strontium yttrium oxide (SrY₂O₄) (Fd3̄m), native O interstitial by r2SCAN with HSE06 band edges → charge-state transition level (0/+) referenced to the VBM 0.72 eV, donor ionization energy (0/+) 4.55 eV, charge-state transition level (2−/−) referenced to the VBM 2.94 eV, charge-state transition level (2−/−) under the CBM 2.34 eV
T-yttrium niobate, native O interstitial by r2SCAN with HSE06 band edges → charge-state transition level (+/2+) referenced to the VBM 0.82 eV, charge-state transition level (+/2+) under the CBM 4.63 eV, charge-state transition level (0/+) referenced to the VBM 0.95 eV, donor ionization energy (0/+) 4.51 eV, charge-state transition level (2−/0) referenced to the VBM 2.55 eV, charge-state transition level (2−/0) under the CBM 2.91 eV